Relaxed structures from a DFT study of the reaction C2H5S2* → C2H5S* + S* at a full inhibitor layer of 1,2-ethanedithiol (bound by ethanedithiol → C2H5S2* + ½ H2; 3.4 per nm²) on bare W(110)

They can include metastable forms and reference structures, such as a clean host or a free molecule. Learned potentials proposed many of the starting structures, and made any amorphous part.

A slab (C10H25S10W84), relaxed in r2SCAN+rVV10 with the first 42 atoms held:
129
Lattice="12.9382 0 0 -5.9863 11.47 0 0 0 27.5" pbc="T T F"
W 3.862 0.273 6
W 11.586 0.819 6
W 6.373 1.365 6
W 1.159 1.912 6
W 8.883 2.458 6
W 3.669 3.004 6
W -1.545 3.55 6
W 6.179 4.096 6
W 0.965 4.643 6
W 8.69 5.189 6
W 3.476 5.735 6
W -1.738 6.281 6
W 5.986 6.827 6
W 0.772 7.374 6
W 8.497 7.92 6
W 3.283 8.466 6
W -1.931 9.012 6
W 5.793 9.558 6
W 0.579 10.104 6
W -4.635 10.651 6
W 3.09 11.197 6
W 0 0 8.235
W 7.724 0.546 8.235
W 2.51 1.092 8.235
W 10.235 1.639 8.235
W 5.021 2.185 8.235
W -0.193 2.731 8.235
W 7.531 3.277 8.235
W 2.317 3.823 8.235
W 10.042 4.37 8.235
W 4.828 4.916 8.235
W -0.386 5.462 8.235
W 7.338 6.008 8.235
W 2.124 6.554 8.235
W -3.09 7.101 8.235
W 4.635 7.647 8.235
W -0.579 8.193 8.235
W 7.145 8.739 8.235
W 1.931 9.285 8.235
W -3.283 9.832 8.235
W 4.441 10.378 8.235
W -0.772 10.924 8.235
W 3.664 3.022 10.44
W 3.869 0.275 10.454
W 11.574 0.83 10.468
W 6.38 1.365 10.476
W 1.171 1.906 10.454
W 8.873 2.459 10.472
W -1.528 3.543 10.462
W 6.165 4.097 10.461
W 0.955 4.639 10.461
W 8.685 5.181 10.484
W 3.487 5.733 10.471
W -1.741 6.28 10.46
W 5.996 6.843 10.5
W 0.766 7.368 10.478
W 8.497 7.92 10.49
W 3.287 8.466 10.487
W -1.943 9.01 10.465
W 5.793 9.55 10.5
W 0.589 10.097 10.469
W -4.655 10.631 10.461
W 3.097 11.192 10.474
W 0.069 0.045 12.616
W 2.544 1.087 12.562
W 5.048 2.162 12.627
W 10.057 4.355 12.639
W 7.293 5.983 12.624
W 2.104 6.531 12.615
W -0.604 8.14 12.643
W -3.234 9.835 12.644
W 7.64 0.555 12.672
W 10.267 1.63 12.658
W -0.164 2.711 12.698
W 7.541 3.293 12.696
W 2.363 3.798 12.664
W 4.82 4.944 12.68
W -0.378 5.42 12.69
W -3.059 7.094 12.672
W 4.593 7.693 12.746
W 1.925 9.319 12.657
W 4.393 10.396 12.691
W -0.793 10.916 12.683
W 7.154 8.757 12.818
S 0.994 7.695 14.443
S 8.259 7.229 14.536
S 6.238 1.405 14.599
S 10.024 0.33 14.747
S 8.887 3.79 14.659
S -0.129 4.068 14.701
H 2.304 9.907 14.702
S -1.89 10.087 14.722
S 7.277 10.359 14.669
S 3.519 3.943 14.779
H 3.329 0.914 15.181
S 4.477 7.686 15.219
C 1.931 9.064 15.339
H 9.259 2.722 15.439
H -4.493 10.415 15.366
H 6.831 2.287 15.5
H 6.664 5.601 15.484
H 12.103 1.276 15.609
H -1.19 3.881 15.555
H 2.171 5.845 15.6
C 3.914 0.167 15.738
H 4.205 6.436 15.664
C 7.614 6.006 15.845
C 11.434 0.488 15.966
C 2.376 4.836 15.954
H 1.179 9.524 15.986
C 5.256 0.722 16.105
C 1.083 4.078 16.149
C 8.611 4.926 16.126
C 3.078 8.509 16.146
C 6.185 10.658 16.149
H 5.527 9.797 16.253
H 1.26 3.023 16.378
H 9.597 5.33 16.372
H -2.618 11.355 16.645
H -0.089 11.455 16.595
H 5.159 1.612 16.731
H 7.44 6.615 16.735
H 3.546 9.327 16.697
H 10.964 0.801 16.904
H 8.267 4.271 16.932
H 0.494 4.533 16.949
H 2.893 4.882 16.921
H 2.732 7.763 16.866
H 6.873 10.687 16.998
